DFT results

CoTi(PO4)2 (P-1) / r2SCAN+U / incompressibility 60 GPa
tetragonal Nb$_4$GaGe (No. 124) / DFT-r2SCAN / first-neighbor distance r(Ga–Ga) 2.62 Å / first-neighbor distance r(Ge–Ge) 2.62 Å / distance between the nearest niobium and germanium atoms 2.69 Å
trigonal CaLaAl$_2$Si$_2$ (No. 164) / DFT-r2SCAN / elastic tensor component C$_{11}$ 168 GPa / elastic tensor component C$_{12}$ 53.8 GPa / elastic tensor component C$_{13}$ 31.8 GPa / elastic tensor component C$_{33}$ 81.9 GPa / elastic tensor component C$_{44}$ 49.0 GPa / elastic tensor component C$_{14}$ -0.7 GPa
monoclinic Ag$_2$TeSe$_2$ (No. 12) / r2SCAN+rVV10 / interband ε$_2$ at 3 eV 10 / interband ε$_2$ at 5 eV 6.7
orthorhombic La$_3$BC$_3$ (No. 63) / DFT-r2SCAN / number of electrons in occupied 5d states per La atom 1.8 / number of electrons in occupied 4f states per La atom 0.2 / centroid of the occupied La 4f PDOS (E$_F$ = 0) -1.66 eV / number of electrons in occupied 2p states per B atom 2.3 / number of electrons in occupied 2p states per C atom 3.3 / centroid of the occupied C 2p PDOS (E$_F$ = 0) -2.17 eV
orthorhombic Y$_2$NiPt$_2$ (No. 71) / DFT-r2SCAN / interband ε$_2$ at 3 eV 9.9 / interband ε$_2$ at 5 eV 8.0
monoclinic Mg$_2$Ag$_2$Au$_3$ (No. 12) / DFT-r2SCAN / distance between the nearest magnesium and gold atoms 2.82 Å / distance between the nearest magnesium and silver atoms 2.83 Å
tetragonal Ca$_5$Cu$_3$ (No. 140) / DFT-r2SCAN / energy width ΔE of the hyperbolic window 0.00 eV / mean ε2 over 800–2500 nm (interband only, no Drude term) 38
Zr2Bi (I4/mmm) / DFT-r2SCAN / ε$_1$ at 633 nm -1.0 / imaginary permittivity ε″ at 633 nm 15
monoclinic Y$_4$GaTe$_2$S (No. 10) / r2SCAN+rVV10 / Y 4d projected DOS at the Fermi level (states/eV per Y atom) 0.60 / Ga 4s projected DOS at the Fermi level (states/eV per Ga atom) 0.004 / Ga 4p projected DOS at the Fermi level (states/eV per Ga atom) 0.37 / Te 5s projected DOS at the Fermi level (states/eV per Te atom) 0.003 / Te 5p projected DOS at the Fermi level (states/eV per Te atom) 0.091 / S 3p projected DOS at the Fermi level (states/eV per S atom) 0.039
Zr3Mn2In3 (P-62m) / DFT-r2SCAN / number of electrons in occupied 5p states per In atom 2.3 / centroid of the occupied In 5p PDOS (E$_F$ = 0) -2.68 eV
orthorhombic Gd$_2$Al (No. 62) / DFT-r2SCAN / V/N 27 Å3/atom
monoclinic TlSr$_2$PuBr$_8$ (No. 10) / r2SCAN+U / number of electrons in occupied 4p states per Br atom 5.6 / centroid of the occupied Br 4p PDOS (E$_{VBM}$ = 0) -1.96 eV
C11H11BrN2O2S (P-1) / r2SCAN+rVV10 / number of electrons in occupied 2p states per N atom 3.8 / centroid of the occupied N 2p PDOS (E$_{VBM}$ = 0) -5.33 eV / number of electrons in occupied 3p states per S atom 3.8 / centroid of the occupied S 3p PDOS (E$_{VBM}$ = 0) -4.22 eV / number of electrons in occupied 4p states per Br atom 5.0 / centroid of the occupied Br 4p PDOS (E$_{VBM}$ = 0) -3.56 eV
Hf5Co4 (C2/m) / DFT-r2SCAN / L* value 81 / CIE 1976 a* coordinate -1 / CIELAB yellow-blue coordinate b* 3 / C*$_{ab}$ 3
cubic Fe$_2$TaSn (No. 225) / DFT-r2SCAN / average Bader volume per Fe atom 13.2 Å³ / average Bader volume per Ta atom 14.9 Å³ / average Bader volume per Sn atom 17.5 Å³